First-principles data

r2SCAN run on ZnSnO2 (Pmmn) finished: calculated bandgap energy = 1.09 eV
HSE06 run on Ba9Ge4O (I4/m), uniaxial [001] strain of +0.5% finished: average volume per atom = 36.4 Å³/atom
PBEsol run on NiAg2CuIn2 (P3m1) finished: average volume per atom = 16.1 Å³/atom
r2SCAN run on Hf2W2C3 (C2/m) finished: average nearest-neighbor distance at the 4-coordinate W site = 2.128 Å